- rhombohedral RbScGa2Cl6 (R3): r2SCAN+rVV10 shifted to the HSE06 gap long-wavelength refractive index 1.87, electronic part of the relative permittivity (ε_el) 3.51, real refractive index (589 nm) 1.94, Δn (long-wavelength limit) 0.036, optical birefringence at 589 nm 0.046, V-number 19
- rhombohedral Rb2K2HgBi2 (R-3m): r2SCAN shifted to the HSE06 gap+SOC long-wavelength refractive index 2.63, electronic part of the relative permittivity (ε_el) 6.92, real refractive index (589 nm) 3.22, Δn (long-wavelength limit) 0.863, optical birefringence at 589 nm 1.823, direct absorption onset at α = 1 μm⁻¹ 1.13 eV
- KHgI3·H2O (Pna21): r2SCAN+rVV10 shifted to the HSE06 gap long-wavelength refractive index 2.04, electronic part of the relative permittivity (ε_el) 4.16, real refractive index (589 nm) 2.17, Δn (long-wavelength limit) 0.124, optical birefringence at 589 nm 0.139, direct absorption onset at α = 1 μm⁻¹ 2.70 eV
- SrCoO3 (P63/mmc): r2SCAN+U shifted to the HSE06 gap long-wavelength refractive index 2.37, electronic part of the relative permittivity (ε_el) 5.60, real refractive index (589 nm) 2.56, Δn (long-wavelength limit) 0.308, optical birefringence at 589 nm 0.404, direct absorption onset at α = 1 μm⁻¹ 2.72 eV
- rhombohedral Ba2UVO6 (R-3m): r2SCAN+U shifted to the HSE06 gap long-wavelength refractive index 2.14, electronic part of the relative permittivity (ε_el) 4.56, real refractive index (589 nm) 2.22, direct absorption onset at α = 1 μm⁻¹ 2.81 eV, calculated optical absorption onset relative to E_g 0.53 eV, direct absorption onset at α = 10 μm⁻¹ 3.52 eV
- K2NaInF6 (Fm-3m): r2SCAN shifted to the HSE06 gap long-wavelength refractive index 1.41, electronic part of the relative permittivity (ε_el) 1.99, real refractive index (589 nm) 1.42, V-number 93, direct absorption onset at α = 1 μm⁻¹ 8.08 eV, calculated optical absorption onset relative to E_g 0.35 eV
- C18H18FNO (P-1): r2SCAN+rVV10 shifted to the HSE06 gap long-wavelength refractive index 1.75, electronic part of the relative permittivity (ε_el) 3.06, real refractive index (589 nm) 1.79, Δn (long-wavelength limit) 0.241, optical birefringence at 589 nm 0.273, V-number 25
- rhombohedral Ra3Y4O9 (R32): r2SCAN shifted to the HSE06 gap long-wavelength refractive index 1.96, electronic part of the relative permittivity (ε_el) 3.84, real refractive index (589 nm) 2.00, Δn (long-wavelength limit) 0.048, optical birefringence at 589 nm 0.055, V-number 35